First-principles data

Th3P4-type Nd₃Te₄ | DFT-r2SCAN (remark: 4f moments left out) | net magnetic moment μ 0.0 Bohr magnetons per atom
Ag₂HgSiTeS₃ (#8) | r2SCAN+rVV10 | net magnetic moment μ 0.0 Bohr magnetons per atom
Cr₂Rh₃ (#139) | DFT-r2SCAN | net magnetic moment μ 0.0 Bohr magnetons per atom
MgV₈O₂₀ (#6) | r2SCAN+rVV10 (remark: the magnetic order is undecided) | net magnetic moment μ 0.1 Bohr magnetons per atom
G-phase Ta₆Fe₁₆Si₇ | DFT-r2SCAN | net magnetic moment μ 0.0 Bohr magnetons per atom
V-phase Ti₄Ni₄Si₇ | DFT-r2SCAN | net magnetic moment μ 0.0 Bohr magnetons per atom
BiMgO3 (R3) | DFT-r2SCAN | net magnetic moment μ 0.0 Bohr magnetons per atom
Ba4SnS5 (I4) | r2SCAN+rVV10 | net magnetic moment μ 0.0 Bohr magnetons per atom
TbMn2Ge2 (I4/mmm) | DFT-r2SCAN (remark: 4f moments left out) | net magnetic moment μ 0.0 Bohr magnetons per atom
Li₂BiSe₃ (#2) | DFT-r2SCAN | net magnetic moment μ 0.0 Bohr magnetons per atom
Ca₂GaN (#63) | DFT-r2SCAN | net magnetic moment μ 0.0 Bohr magnetons per atom
SrV₄O₉ (#85) | r2SCAN+U (remark: the magnetic order is undecided) | net magnetic moment μ 0.0 Bohr magnetons per atom
SrFeC (#129) | r2SCAN+rVV10 | net magnetic moment μ 0.0 Bohr magnetons per atom
BaGa₂SiSe₆ (#1) | DFT-HSE06 | net magnetic moment μ 0.0 Bohr magnetons per atom
MnFe₃Al₄ (#123) | DFT-r2SCAN | net magnetic moment μ 0.1 Bohr magnetons per atom
Ca₅VO₆ (#12) | DFT-HSE06 | net magnetic moment μ 0.0 Bohr magnetons per atom
BiIn₃Te₂ (#164) | r2SCAN+rVV10 | net magnetic moment μ 0.0 Bohr magnetons per atom
galena (PbS) | r2SCAN+rVV10 | net magnetic moment μ 0.0 Bohr magnetons per atom
La₁₂Co₆Te (#204) | DFT-r2SCAN | net magnetic moment μ 0.0 Bohr magnetons per atom
Nb₃Zn₃N (#227) | DFT-r2SCAN | net magnetic moment μ 0.0 Bohr magnetons per atom
ordered Sn₀.₅Ge₀.₅O₂ (#65) | DFT-r2SCAN | net magnetic moment μ 0.0 Bohr magnetons per atom
MgTi₂O₄ (#88) | r2SCAN+U | net magnetic moment μ 0.0 Bohr magnetons per atom
Al₄SnO₈ (#12) | DFT-r2SCAN | net magnetic moment μ 0.0 Bohr magnetons per atom
PbZrO4 (P2/c) | DFT-PBEsol | net magnetic moment μ 0.0 Bohr magnetons per atom